{"compound": "BaPd2Zn2", "space_group": "Fddd", "method": "r2SCAN+rVV10", "crystal density [g/cm³]": 7.38, "E_hull (compound itself excluded from the hull) [meV per atom]": 50, "atomisation energy per atom [eV atom⁻¹]": 3.42, "density of states at the Fermi energy [per eV per atom]": 0.44}
{"compound": "Sn2SeS", "space_group": "Pmn21, no. 31", "method": "r2SCAN+rVV10", "crystal density [g/cm³]": 5.59, "E_hull (compound itself excluded from the hull) [meV per atom]": 5, "atomisation energy per atom [eV atom⁻¹]": 3.67}
{"compound": "Fe8Si", "space_group": "I4/mmm, no. 139", "method": "r2SCAN", "crystal density [g/cm³]": 7.47, "E_hull (compound itself excluded from the hull) [meV per atom]": 80, "atomisation energy per atom [eV atom⁻¹]": 4.70, "density of states at the Fermi energy [per eV per atom]": 0.58}
{"compound": "Mn3Co4Ge", "space_group": "Im-3m, no. 229", "method": "r2SCAN", "crystal density [g/cm³]": 8.53, "E_hull (compound itself excluded from the hull) [meV per atom]": 48, "atomisation energy per atom [eV atom⁻¹]": 4.24, "density of states at the Fermi energy [per eV per atom]": 0.46}
{"compound": "MgIrSn", "space_group": "Pnma, no. 62", "method": "r2SCAN", "crystal density [g/cm³]": 8.98, "E_hull (compound itself excluded from the hull) [meV per atom]": -2, "atomisation energy per atom [eV atom⁻¹]": 4.44, "density of states at the Fermi energy [per eV per atom]": 0.35}
{"compound": "In16ON16", "space_group": "P1, no. 1", "system": "NM calculation", "method": "r2SCAN", "crystal density [g/cm³]": 6.76, "atomisation energy per atom [eV atom⁻¹]": 3.64, "density of states at the Fermi energy [per eV per atom]": 0.003}
{"compound": "Ca3Ni3(AsO4)4", "space_group": "P21/c", "method": "r2SCAN+U", "crystal density [g/cm³]": 4.12, "E_hull (compound itself excluded from the hull) [meV per atom]": 31}
{"compound": "orthorhombic Cu2CdGeS4", "method": "r2SCAN", "crystal density [g/cm³]": 4.62, "E_hull (compound itself excluded from the hull) [meV per atom]": -3, "atomisation energy per atom [eV atom⁻¹]": 3.58, "measured": "density = 4.6 g/cm³ (orthorhombic, calculated from X-ray cell)"}
{"compound": "PbSi3", "space_group": "P-4m2, no. 115", "method": "r2SCAN+rVV10", "crystal density [g/cm³]": 5.01, "E_hull (compound itself excluded from the hull) [meV per atom]": 295, "atomisation energy per atom [eV atom⁻¹]": 4.09, "density of states at the Fermi energy [per eV per atom]": 0.04}
{"compound": "In2CrTe4", "space_group": "P-3m1, no. 164", "method": "r2SCAN+rVV10", "crystal density [g/cm³]": 5.71, "E_hull (compound itself excluded from the hull) [meV per atom]": 38, "atomisation energy per atom [eV atom⁻¹]": 3.12, "density of states at the Fermi energy [per eV per atom]": 0.30}
{"compound": "Lu(SeO3)F", "space_group": "P-1", "system": "no spin", "method": "r2SCAN", "crystal density [g/cm³]": 5.73, "atomisation energy per atom [eV atom⁻¹]": 5.25}
{"compound": "Hg3(AsO4)(BO3)", "space_group": "Pna21, no. 33", "method": "r2SCAN", "crystal density [g/cm³]": 7.84, "E_hull (compound itself excluded from the hull) [meV per atom]": 40, "atomisation energy per atom [eV atom⁻¹]": 3.65}
{"compound": "Zr3Tc2Al", "space_group": "P4/mmm", "method": "r2SCAN", "crystal density [g/cm³]": 7.54, "E_hull (compound itself excluded from the hull) [meV per atom]": -12, "atomisation energy per atom [eV atom⁻¹]": 6.03, "density of states at the Fermi energy [per eV per atom]": 0.45}
{"compound": "antiperovskite Ni3ZnC", "method": "r2SCAN", "crystal density [g/cm³]": 8.10, "E_hull (compound itself excluded from the hull) [meV per atom]": 108, "atomisation energy per atom [eV atom⁻¹]": 4.65, "density of states at the Fermi energy [per eV per atom]": 0.89}
{"compound": "Pd2SbTe", "space_group": "P-6m2, no. 187", "method": "r2SCAN+rVV10", "crystal density [g/cm³]": 9.15, "E_hull (compound itself excluded from the hull) [meV per atom]": 12, "atomisation energy per atom [eV atom⁻¹]": 3.95, "density of states at the Fermi energy [per eV per atom]": 0.48}
{"compound": "Ge2Te3", "space_group": "P-3, no. 147", "method": "r2SCAN+rVV10", "crystal density [g/cm³]": 4.91, "E_hull (compound itself excluded from the hull) [meV per atom]": 30, "atomisation energy per atom [eV atom⁻¹]": 3.15}
{"compound": "CaNb2O6", "space_group": "Pm-3", "method": "r2SCAN+rVV10", "crystal density [g/cm³]": 4.57, "E_hull (compound itself excluded from the hull) [meV per atom]": 112, "atomisation energy per atom [eV atom⁻¹]": 6.71, "measured": "CaNb2O6 (Pbcn): density = 4.72 g/cm³"}
{"compound": "CePdSb", "space_group": "P63/mmc, no. 194", "method": "r2SCAN", "crystal density [g/cm³]": 8.20, "E_hull (compound itself excluded from the hull) [meV per atom]": -84, "atomisation energy per atom [eV atom⁻¹]": 4.73}
{"compound": "Au2SnSe3", "space_group": "Cc, no. 9", "method": "r2SCAN+rVV10", "crystal density [g/cm³]": 7.98, "E_hull (compound itself excluded from the hull) [meV per atom]": 101, "atomisation energy per atom [eV atom⁻¹]": 3.35}
{"compound": "Ba3V4O13", "space_group": "C2/c, no. 15", "method": "r2SCAN+U", "crystal density [g/cm³]": 4.05, "E_hull (compound itself excluded from the hull) [meV per atom]": 2}
{"compound": "NbMo2O6", "space_group": "P42nm, no. 102", "method": "r2SCAN+U", "crystal density [g/cm³]": 5.94, "E_hull (compound itself excluded from the hull) [meV per atom]": 11}
{"compound": "AcTe", "space_group": "Fm-3m", "method": "r2SCAN+rVV10", "crystal density [g/cm³]": 7.94, "E_hull (compound itself excluded from the hull) [meV per atom]": -109, "atomisation energy per atom [eV atom⁻¹]": 4.94, "density of states at the Fermi energy [per eV per atom]": 0.62}
{"compound": "Zn2OS", "space_group": "I-42d, no. 122", "method": "r2SCAN", "crystal density [g/cm³]": 4.88, "E_hull (compound itself excluded from the hull) [meV per atom]": 65, "atomisation energy per atom [eV atom⁻¹]": 3.43}
{"compound": "KBi2CuS4", "space_group": "Cmc21, no. 36", "method": "r2SCAN", "crystal density [g/cm³]": 5.41, "E_hull (compound itself excluded from the hull) [meV per atom]": 1, "atomisation energy per atom [eV atom⁻¹]": 3.29}